GeHf4O12Zr (space group I222) by r²SCAN -> average bond length from Zr to its 4 closest atoms 1.959 Å
H2TiZr (space group Pm) by GGA-PBE -> average bond length from Zr to its 4 closest atoms 2.023 Å
ZrSiO4 (zirconium silicate) (space group P2) by GGA-PBEsol -> average bond length from Zr to its 4 closest atoms 1.967 Å
HfN4Zr2 (space group Imma) by GGA-PBEsol -> average bond length from Zr to its 4 closest atoms 2.144 Å
ZrGeSi2N4O2 (space group P1) by GGA-PBEsol -> average bond length from Zr to its 4 closest atoms 2.029 Å
O12Si3Ti2Zr (space group P1) by GGA-PBE -> average bond length from Zr to its 4 closest atoms 1.956 Å
ZrTiSi2O8 (space group P1) by GGA-PBEsol -> average bond length from Zr to its 4 closest atoms 1.945 Å